First-principles data

Q: What does transition-state theory on r²SCAN+rVV10 (no better than guessing on published processes) give for the initial uptake of PH3 with no inhibitor on bare Si(100), with buckled dimers (p(2×2)) versus methylated amorphous SiO2 (a model of SiOCH), with 2.8 Si-CH3 and 1.4 OH per nm² (precursor at 10 Pa) (remark: this method missed its lab check on sticking probabilities; first steps on ideal surfaces, not a film's selectivity; one patch of a glass that a learned potential made; the limits are for a further step that takes 1 s or no time; the slab may have a lower form; this approach missed its lab check on selectivity; uptake on bare Si may be too low)?
A: The lower limit of log10 of the uptake rate on bare Si over that on SiOCH (500 °C) is 18.4, the lower limit of log10 of the uptake rate on bare Si over that on SiOCH (600 °C) is 14.9, the upper limit of log10 of the uptake rate on bare Si over that on SiOCH (500 °C) is 20.1 and the upper limit of log10 of the uptake rate on bare Si over that on SiOCH (600 °C) is 18.1.